Calculated properties

We ran MEAM (force field) on NiPd intermetallic [P-3m1] (under uniaxial strain of -1.5% in the [1-100] direction) and found that its volume is 13 Å^3/atom.
We ran PBEsol on InGa<sub>2</sub>B<sub>2</sub>As<sub>5</sub> [I-4m2] and found that its frequency of the lowest Γ-point optical mode (negative values denote imaginary frequencies) is 46.68 1/cm.
When Y2PdInSn4 [P4/mmm] (-1.5% uniaxial strain along [110]) is calculated with PET-OMat-S (machine-learned potential), the volume is 24 Å^3/atom.
We ran PBE on the lanthanum manganese bromide La<sub>3</sub>MnBr<sub>3</sub> [Pm-3m] (ferromagnetic (001) sheets with alternating magnetization) and found that its near-Fermi-level density of states (DOS, window half-width ≈ 0.4 eV) is 0.898 states/eV per atom, its maximum site-projected spin moment is 3.061 μ_B and its total energy relative to the ferromagnetically initialized calculation is -91.52 meV per Mn atom.